{"formula": "AuAg2In", "sg": "I-4m2", "case": "(100) surface, 8.3 Å film", "xc": "HSE", "remark": "doubtful: it includes the strain energy of another functional's geometry", "surface energy [J/m2]": 0.81}
{"formula": "Co4InS8", "sg": "F-43m", "case": "(001) surface, 14.4 Å film", "xc": "GGA-PBEsol", "work function [eV]": 5.44}
{"formula": "Be2GeSiP4", "sg": "I-4, No. 82", "xc": "MACE-MPA-0+D3(BJ) (machine-learned potential)", "elastic constant C44 [GPa]": 74.57, "Poisson's ratio (Hill average)": 0.270, "longitudinal speed of sound in a polycrystal [km/s]": 7.514, "transverse speed of sound in a polycrystal [km/s]": 4.221, "elastic Debye temperature [K]": 548.6}
{"formula": "AlAg2Au5 (100)", "sg": "Pbam, No. 55", "case": "14.0 Å thick film", "xc": "r²SCAN", "remark": "doubtful: it includes the strain energy of another functional's geometry", "surface energy [J/m2]": 0.98}
{"formula": "Ni5Pd (11-20)", "sg": "P-3m1, No. 164", "case": "7.6 Å thick film", "xc": "GGA-PBEsol", "work function [eV]": 4.67}
{"formula": "Bi2S2Se", "case": "neutral bismuth-site vacancy (V(Bi)) in a sheet, 35-atom simulation cell", "xc": "HSE", "remark": "doubtful", "work function [eV]": 6.79}
{"formula": "Sr3Au2Sn", "sg": "P4/mmm", "xc": "PET-OMat-S (machine-learned potential)", "lowest optical phonon at the zone centre (negative if imaginary) [cm⁻¹]": 39.55}
{"formula": "Co4Zr3Hf3Sc4", "sg": "P-1, No. 2", "xc": "HSE12", "remark": "doubtful: it includes the strain energy of another functional's geometry", "energy of mixing from Sc2Zr3Co2 and Sc2Hf3Co2 in the C2/m structure [meV/atom]": -0.516}
{"formula": "CaSrBa2P2O", "sg": "Immm, No. 71", "xc": "GGA-PBEsol", "shear modulus (Hill average) [GPa]": 32.32, "Young's modulus (Hill average) [GPa]": 80.49, "highest zone-centre vibration of the computed cell [cm⁻¹]": 385.9, "energy of mixing from Ba2Sr2P2O and Ba2Ca2P2O in the I4/mmm structure [meV/atom]": 10.98, "Poisson's ratio (Hill average)": 0.245, "longitudinal speed of sound in a polycrystal [km/s]": 4.700}
{"formula": "PbIn5Cu4Ti6", "sg": "Amm2, No. 38", "xc": "HISS", "theoretical band gap [eV]": 0.00}
{"formula": "Hf3ZrTiN5", "sg": "R3m", "case": "neutral Zr vacancy, 40-atom cell, from the pure elements", "xc": "OFR2", "remark": "doubtful: it includes the strain energy of another functional's geometry", "formation energy [eV]": 2.33}
{"formula": "SrNiO3 (strontium nickelate)", "sg": "Pnma, No. 62", "case": "(001)-oriented surface, 5.3 Å thick film", "xc": "HISS", "remark": "doubtful: this k-mesh is coarse for a metal", "electron affinity [eV]": 5.19}